DFT results

According to harmonic transition-state theory on RPBE//rev-vdW-DF2, the reaction Si3H8* → SiH3SiH2* + SiH3* on Ru/Si-terminated CsCl-type RuSi(110) precovered with 7.2 Cl per nm² (0.97 nm² cell) (remark: the surface itself rearranges; the layer rearranges into a higher form than its reference, and a lower one may exist; it may split as it lands; only an estimate, as no saddle converged) has a base-10 logarithm of the forward reaction rate constant in s⁻¹ at 200 °C of 2.8, a base-10 logarithm of the forward reaction rate constant in s⁻¹ at 300 °C of 4.5 and a base-10 logarithm of the forward reaction rate constant in s⁻¹ at 400 °C of 5.7.
According to r2SCAN+rVV10, the etch step (*N)SiCl3 + HCl(g) + H2O(g) → *NH + H2O(g) + SiCl4(g) (HCl breaking the last Si-N back bond, with H2O as the proton's relay; once the site has reacted with 2 HCl) on β-Si3N4(0001) slab covered with 6.0 Cl/nm² and 6.0 NH/nm² (periodic slab with a lateral area of 1.50 nm²) (remark: not checked against measurements; includes the strain of a crowded layer) has a pre-reaction coadsorption energy of the two molecules (negative values indicate binding) of -0.68 eV, a ΔE (separated reactants → separated products) of -1.07 eV, a relative energy of the adsorbed product state (separated reactants = 0) of -1.97 eV and a total desorption energy of the two gaseous products of 0.90 eV.
According to r2SCAN+rVV10, the reaction Ta-N + H2S → Ta-SH + H-N of one molecule with one Ta-N bond in glassy Ta3N5 (attack on the Ta of an TaN6 unit at one 2.06 Å bond chosen for a low saddle point, leaving N shared by 3 Ta at 100° and 144° to that bond) (remark: a learned potential made the glass; other bonds change too; the molecule falls apart with no barrier; includes a lasting rearrangement of the glass; the search may have missed a lower form) has a ZPE(products) − ZPE(free reactant molecule) − ZPE(empty glass) of 0.16 eV.
According to r2SCAN on HSE06 geometries, the W-La pair (W(Hf)–La(Hf)) in monoclinic HfO2 (P2_1/c, No. 14) (charge +2, spin 1/2, about C1 symmetry, nucleus: W with 7 O at 1.83 to 2.23 Å, part of the defect, 4.6 Å from the atom with the most spin) (remark: transition-metal guests' couplings missed their lab check; the isotropic part lacks core polarization; in a test radical the isotropic part was over 25% off the all-electron value) has a dipolar hyperfine constant T(¹⁸³W) (A∥ = A_iso + 2T) of 0.04 MHz.
At the RPBE on r2SCAN geometries level, dissolved Ru in HfC (Fm-3m, No. 225) (rich limits from the elemental reference phases or the onset of spontaneous vacancy formation, neglecting secondary compound phases) (remark: the same calculation in r2SCAN missed its lab check) shows a Hf-rich equilibrium activation enthalpy of diffusion via V_C, with its most stable site as the zero of energy of 4.22 eV and an equilibrium Ea for C-vacancy-assisted diffusion from the ground-state site, C-rich of 7.58 eV.
According to rev-vdW-DF2, the band of the O-H stretch of weakly hydrogen-bonded OH bonded to Si (the lower in wavenumber of 2 such; one mode per cell) at the reacting site before the step O-H* + Si(nPr)Cl3 → O-Si(nPr)Cl2* + HCl on OH-terminated α-cristobalite SiO2(101) with 4.9 single Si-OH groups per nm² (lateral cell size 1.6 nm²) (remark: such values missed their lab check in r2SCAN+rVV10) has a harmonic frequency of 3540 cm^-1.
At the rev-vdW-DF2 level, the elementary step H2* → 2 H* on the Si-terminated (111) surface of NiSi2 bearing 13.0 preadsorbed Ni per nm² (simulation cell of 1.15 nm² in the surface plane) shows a dTS(H–H) of the breaking bond of 1.78 Å, a TS imaginary mode frequency with a frozen slab (absolute value) of 201 cm^-1, a net atomic Bader charges summed over the adsorbate in the transition state of -0.27 e and a ΔZPE‡ (forward) of -0.09 eV.
At the rev-vdW-DF2 level, the band of the symmetric In-C stretch of CH3 bonded to In (one mode per cell) at the reacting site after the step InMe3 → InMe2* + Me* on Ru(0001) with hcp-site O at one-quarter-monolayer coverage in a (2×2) arrangement (lateral cell size 1.0 nm²) (remark: the product may have lower forms) shows an average length of the stretching bonds of 2.140 Å.